Simulation summary

* SiO2(101) (α-cristobalite, 4.9 single silanols/nm²), band of the antisymmetric C-H stretch of CH3 bonded to O (6 modes per cell) at the reacting site before the step O-Hf(OMe)3* → O-HfH(OMe)2* + H2C=O (earlier: Hf(OMe)4 monomer binds at O-H and loses OMe as MeOH), in-plane cell area of 1.6 nm²: PBEsol (remark: not checked against measurements; rough, from few k-points) in-plane infrared intensity I_x + I_y per cell 97 km/mol
* a-InGaZnO4 surface at a coverage of 6.9 OH/nm², band of the bend of OH bonded to Ga and In (the 2nd highest in wavenumber of 3 such; one mode per cell) at the reacting site after the step O-H* + O-SiH2(NEt2)* → (O)2SiH2* + HNEt2 (earlier: SiH2(NEt2)2 binds at O-H and loses NEt2 as HNEt2), in-plane cell area of 1.2 nm²: rev-vdW-DF2 (remark: not checked against measurements; one small patch, and a learned potential made the glass; the product may have lower forms) per-cell infrared absorption intensity for light polarized normal to the surface 0.0 km/mol